Calculated properties

At the HSE level, a complex of fluorine on the oxygen site and a missing oxygen atom in m-hafnium oxide (most stable configuration of each charge state) (remark: the supercell may bias an open shell's anisotropy; not checked against measurements) shows a ΔE$_{f}$ (q = 0) at a hydrostatic volume change ΔV/V$_{0}$ = -1.5% of -8 meV, a ΔE$_{f}$ (q = 0) at a hydrostatic volume change ΔV/V$_{0}$ = +1.5% of 5 meV, a formation energy at -2% (001) biaxial strain relative to the unstrained crystal, q = 0 of -10 meV, a formation energy at +2% (001) biaxial strain relative to the unstrained crystal, q = 0 of -77 meV, a formation energy relative to the unstrained crystal at -1% strain under [100] uniaxial stress, defect charge 0 of 1 meV and a formation energy relative to the unstrained crystal at +1% strain under [100] uniaxial stress, defect charge 0 of -8 meV. According to HSE, a complex of aluminum on the zirconium site and nitrogen on the oxygen site in monoclinic HZO [Pc, monoclinic] (atomically ordered alloy, global-minimum geometry for each charge state q) (remark: the supercell may bias an open shell's anisotropy; not checked against measurements) has a shift of the defect formation energy on -1.5% hydrostatic volume change, q = +1, Fermi level pinned at the valence band maximum of 18 meV, a shift of the defect formation energy on +1.5% hydrostatic volume change, q = +1, Fermi level pinned at the valence band maximum of -36 meV, a ΔE$_{form}$ (-2% biaxial strain, (001) plane, q = +1, E$_{F}$ at VBM) of -37 meV, a ΔE$_{form}$ (+2% biaxial strain, (001) plane, q = +1, E$_{F}$ at VBM) of -77 meV, a formation energy change ΔE$_{form}$ at the VBM for defect charge +1 (uniaxial stress ∥ [100], -1% strain) of -4 meV and a formation energy change ΔE$_{form}$ at the VBM for defect charge +1 (uniaxial stress ∥ [100], +1% strain) of -7 meV. At the HSE level, a complex of the oxygen self-interstitial and the oxygen self-interstitial in bixbyite indium oxide [Ia-3, cubic] (most stable configuration of each charge state) (remark: the pair may not be bound; not checked against measurements) shows a shift of the defect formation energy on -1.5% hydrostatic volume change, q = +2, Fermi level pinned at the valence band maximum of 294 meV, a shift of the defect formation energy on +1.5% hydrostatic volume change, q = +2, Fermi level pinned at the valence band maximum of -285 meV, a ΔE$_{f}$ at -2% biaxial strain in the (001) plane, lowest-energy defect orientation, q = +2, E$_{F}$ = E$_{VBM}$ of 302 meV, a ΔE$_{f}$ at +2% biaxial strain in the (001) plane, lowest-energy defect orientation, q = +2, E$_{F}$ = E$_{VBM}$ of -430 meV, a change in defect formation energy at -1% strain under uniaxial stress along [110] for charge state +2, most favorable orientation, Fermi level at the VBM of 18 meV and a change in defect formation energy at +1% strain under uniaxial stress along [110] for charge state +2, most favorable orientation, Fermi level at the VBM of -121 meV. According to HSE, a complex of a gallium antisite on the zinc site and nitrogen on the oxygen site in monoclinic IGZO [P2/m, monoclinic] (cation-ordered phase, lowest-total-energy configuration at each defect charge) (remark: not checked against measurements) has a ΔE$_{f}$ (q = 0) at a hydrostatic volume change ΔV/V$_{0}$ = -1.5% of -13 meV, a ΔE$_{f}$ (q = 0) at a hydrostatic volume change ΔV/V$_{0}$ = +1.5% of 15 meV, a formation energy at -2% (001) biaxial strain relative to the unstrained crystal, q = 0 of -51 meV, a formation energy at +2% (001) biaxial strain relative to the unstrained crystal, q = 0 of 76 meV, a formation energy relative to the unstrained crystal at -1% strain under [100] uniaxial stress, defect charge 0 of -11 meV and a formation energy relative to the unstrained crystal at +1% strain under [100] uniaxial stress, defect charge 0 of 12 meV. According to HSE, a complex of a missing zinc atom and hydrogen in an interstitial position in wurtzite zinc oxide (most stable configuration of each charge state) (remark: not checked against measurements) has a shift of the defect formation energy on -1.5% hydrostatic volume change, q = -1, Fermi level pinned at the valence band maximum of -10 meV, a shift of the defect formation energy on +1.5% hydrostatic volume change, q = -1, Fermi level pinned at the valence band maximum of -11 meV, a ΔE$_{form}$ (-2% biaxial strain, (001) plane, q = -1, E$_{F}$ at VBM) of -74 meV, a ΔE$_{form}$ (+2% biaxial strain, (001) plane, q = -1, E$_{F}$ at VBM) of -23 meV, a change in defect formation energy at -1% strain under uniaxial stress along [100] for charge state -1, most favorable orientation, Fermi level at the VBM of -27 meV and a change in defect formation energy at +1% strain under uniaxial stress along [100] for charge state -1, most favorable orientation, Fermi level at the VBM of -22 meV. At the HSE level, zirconium in an interstitial position in diamond cubic silicon [Fd-3m, cubic] (most stable configuration of each charge state) (remark: the spin is unsure) shows a ΔE$_{f}$ (q = 0) at a hydrostatic volume change ΔV/V$_{0}$ = -1.5% of 122 meV, a ΔE$_{f}$ (q = 0) at a hydrostatic volume change ΔV/V$_{0}$ = +1.5% of -117 meV, a ΔE$_{f}$ at -2% biaxial strain in the (001) plane, lowest-energy defect orientation, q = 0 of 164 meV, a ΔE$_{f}$ at +2% biaxial strain in the (001) plane, lowest-energy defect orientation, q = 0 of -256 meV, a strain-induced shift in formation energy for the lowest-energy defect orientation, uniaxial stress along [110], -1% strain, q = 0 of 36 meV and a strain-induced shift in formation energy for the lowest-energy defect orientation, uniaxial stress along [110], +1% strain, q = 0 of -58 meV. According to HSE, aluminum on the silicon site in sinoite (disilicon dinitride oxide) (most stable configuration of each charge state) (remark: the supercell may bias an open shell's anisotropy; not checked against measurements) has a shift of the defect formation energy on -1.5% hydrostatic volume change, q = +1, Fermi level pinned at the valence band maximum of 57 meV, a shift of the defect formation energy on +1.5% hydrostatic volume change, q = +1, Fermi level pinned at the valence band maximum of -76 meV, a ΔE$_{form}$ (-2% biaxial strain, (001) plane, q = +1, E$_{F}$ at VBM) of 38 meV, a ΔE$_{form}$ (+2% biaxial strain, (001) plane, q = +1, E$_{F}$ at VBM) of -195 meV, a formation energy change ΔE$_{form}$ at the VBM for defect charge +1 (uniaxial stress ∥ [100], -1% strain) of 24 meV and a formation energy change ΔE$_{form}$ at the VBM for defect charge +1 (uniaxial stress ∥ [100], +1% strain) of -35 meV. According to HSE, germanium on the gallium site in wurtzite gallium nitride (most stable configuration of each charge state) (remark: not checked against measurements) has a shift of the defect formation energy on -1.5% hydrostatic volume change, q = +1, Fermi level pinned at the valence band maximum of -17 meV, a shift of the defect formation energy on +1.5% hydrostatic volume change, q = +1, Fermi level pinned at the valence band maximum of 17 meV, a ΔE$_{form}$ (-2% biaxial strain, (001) plane, q = +1, E$_{F}$ at VBM) of 33 meV, a ΔE$_{form}$ (+2% biaxial strain, (001) plane, q = +1, E$_{F}$ at VBM) of 114 meV, a formation energy change ΔE$_{form}$ at the VBM for defect charge +1 (uniaxial stress ∥ [100], -1% strain) of 42 meV and a formation energy change ΔE$_{form}$ at the VBM for defect charge +1 (uniaxial stress ∥ [100], +1% strain) of 32 meV.